{"compound": "BaZr3O6", "space_group": "R32, #155", "system": "5 GPa", "method": "GGA-PBEsol", "calculated band gap [eV]": 0.00}
{"compound": "Zr8Al2C3N3", "space_group": "P-3m1, #164", "method": "GGA-PBEsol", "density of states within about 0.4 eV of the Fermi level [states/eV per atom]": 0.382}